compound & system & theory & remark & result \\
\hline
trimethylsilylated α-cristobalite SiO2(101) (2.4 OSiMe3/nm², 2.4 OH/nm²) & C atom (in a molecule with no bond to the surface; bonded to 2 H and 2 C) of intact adsorbed EtCOOH, θ = 0.61 nm⁻² & PBEsol ΔSCF on r2SCAN+rVV10 geometries & not checked against measurements; one of several forms of this termination; at best metastable, as a reacted form is lower & core-level C 1s binding-energy shift (relative to C bonded to 2 H and 2 C in gaseous EtCOOH) -1.05 eV \\
bare Ru(0001) & C atom (bonded to H, 2 C and Ru, and to Ru of the surface) of intact adsorbed RuCp2, coverage 0.99 per nm² & PBEsol ΔSCF on r2SCAN+rVV10 geometries & not checked against measurements; partly dissociated, with a bond stretched by over 18% & C 1s core-level shift relative to C bonded to H, 2 C and Ru in gas-phase RuCp2 (adsorbate-free surface's work function added) -0.61 eV \\
bare monoclinic-phase HfO2 (-111) substrate & C atom (bonded to 2 O and C, and to O of the surface) of intact adsorbed CF3COOH, θ = 0.76 nm⁻² & PBEsol ΔSCF on r2SCAN+rVV10 geometries & not checked against measurements; at best metastable, as a reacted form is lower; a bond of the surface opens & C 1s CLS vs. the C site with 2 O and one C as bonded neighbors in gas-phase CF3COOH -1.55 eV \\
F–Si(100)(2×1) with one Si–F bond per dimer atom & C atom (in C8H24N4Zr; bonded to 3 H and N; one of 8 alike) of reacted Zr(NMe2)4 (split into C4H12F2N2Zr (with F2 from the slab, with no bond to the surface) and 2 × C2H6N (on Si)), θ = 0.85 nm⁻² & r2SCAN ΔSCF on r2SCAN+rVV10 geometries & not checked against measurements; other products may be lower & carbon 1s core-level binding-energy shift relative to gas-phase TDMAZ C bonded to 3 H and N, averaged over 8 atoms 0.12 eV; initial-state part of the C 1s shift (relative to C bonded to 3 H and N in gaseous Zr(NMe2)4, a mean over 8 such atoms) 1.43 eV; C 1s CLS, final-state part, vs. C bonded to 3 H and N in Zr(NMe2)4(g), 8-atom average of such atoms -1.31 eV \\
(0001)-oriented α-Al2O3 with its surface hydroxylated to 15.3 bridging OH per nm² & C atom (in C4H10AlO; bonded to 2 H, C and Al) of the adsorbed product of the step O-AlEt2* + H2O2 → O-AlEt(OEt)* + H2O (earlier: AlEt3 monomer binds at O-H and loses Et as C2H6), θ = 0.73 nm⁻² & HSE06 ΔSCF on r2SCAN+rVV10 geometries & not checked against measurements; the product may have lower forms & XPS chemical shift of C 1s with respect to C bound to 2 H, C and Al in gaseous triethylaluminium -1.66 eV \\
4H-SiC & defect pair of Ti incorporated on the Si sublattice and Ga incorporated on the Si sublattice, 4H polytype, charge -1, on the Si site with 4 C at 1.89 to 1.90 Å and the Si site with 4 C at 1.88 to 1.89 Å, atom: C with 2 Si at 1.83 Å, 1 Ti at 1.97 Å and 1 Ga at 2.01 Å, 2.0 Å from the defect & HSE06 ΔSCF on r2SCAN geometries & such values missed their lab check & C 1s core-level shift relative to the same site in the perfect crystal -1.26 eV; C 1s XPS chemical shift vs. the mean of all carbon sites in the defect-free crystal -1.23 eV \\
clean Mo(110) surface & C atom (in C5H5; bonded to H and 2 C, and to Mo of the surface) of the adsorbed product of the step CoCp2 → Co(C5H5)* + C5H5*, θ = 0.89 nm⁻² & PBEsol ΔSCF on r2SCAN+rVV10 geometries & not checked against measurements; the product may have lower forms & C 1s BE shift from C with 4 bonded H neighbors in CH4 vapor (WF of the adsorbate-free surface added) -1.93 eV \\
beta-Si3N4 (0001) (clean surface) & C atom (in CH3; bonded to 3 H, and to Si of the surface) of the adsorbed product of the step AlMe2(OiPr) → AlMe(OiPr)* + Me*, θ = 0.67 nm⁻² & HSE06 ΔSCF on r2SCAN+rVV10 geometries & not checked against measurements; the surface is metastable, as it has a lower form; the product may have lower forms & shift in C 1s binding energy from that of C bonded to 3 H and Al in dimethylaluminum isopropoxide (DMAI) vapor -0.64 eV \\
fluorinated monoclinic ZrO2(001) surface with 7.5 bridging F atoms per nm² & C atom (in C3H9Si; bonded to 3 H and Si; C-Si 1.86 Å; one of 2 alike) of reacted SiMe3Cl (split into C3H9Si (on O) and Cl (on Zr)), θ = 0.93 nm⁻² & PBEsol ΔSCF on r2SCAN+rVV10 geometries & not checked against measurements; other products may be lower & C 1s binding energy shift relative to C bonded to 3 H and one Si in gas-phase SiMe3Cl -0.99 eV \\